| Formula | Space group | Theory | D_calc [g/cm3] | Signed distance to the hull of all other phases (positive above) [meV/atom] | Cohesive energy [eV atom⁻¹] |
|---|---|---|---|---|---|
| orthorhombic KBaPdTaO₆ | Pnnm | r2SCAN+rVV10 | 7.05 | -6 | 5.66 |
| trigonal Mg₂BeAsCl₃ | P-3m1 | r2SCAN | 2.73 | 12 | 3.52 |